First-principles data

When the initial uptake of MoCl5 after the inhibitor (dimethylamino)trimethylsilane (100 Pa; a full layer wherever it stays) on bare Mo(110) versus dried amorphous SiO2, with strained, exposed Si and 1.4 free OH per nm² (precursor partial pressure 10 Pa) is calculated with transition-state theory on r2SCAN+rVV10 (no better than guessing on published processes) (remark: this method missed its lab check on sticking probabilities; first steps on ideal surfaces, not a film's selectivity; one patch of a glass that a learned potential made; the limits are for a further step that takes 1 s or no time; the slab has a lower form; this approach missed its lab check on selectivity; uptake on Mo(110) may be too high), the lower limit of log10 of the uptake rate on Mo(110) over that on dried SiO2 (400 °C) is 6.6, the lower limit of log10 of the uptake rate on Mo(110) over that on dried SiO2 (550 °C) is 6.2, the upper limit of log10 of the uptake rate on Mo(110) over that on dried SiO2 (400 °C) is 8.5 and the upper limit of log10 of the uptake rate on Mo(110) over that on dried SiO2 (550 °C) is 10.1.